First-principles data

the Σ7 (321)[-111] symmetric tilt grain boundary in bcc Mo, pulled along its normal at 0 K with the lateral lattice held, 30-site bicrystal 2.7 Å across at its narrowest with boundaries 13 Å apart, 450 eV cutoff, strain counted from the clean bicrystal's length, tension positive by RPBE (remark: not fully relaxed) => normal stress at 15% elongation 14.2 GPa
perfect crystal of fcc Cu, pulled normal to (113) at 0 K with the lateral lattice held and no shear, in its smallest cell, which allows no slip, tension positive by r²SCAN => normal stress at 18% elongation 21.4 GPa, normal stress at 21% elongation 22.3 GPa, normal stress at 24% elongation 22.9 GPa, normal stress at 27% elongation 23.0 GPa, normal stress at 28.5% elongation 23.1 GPa, normal stress at 29.25% elongation 23.0 GPa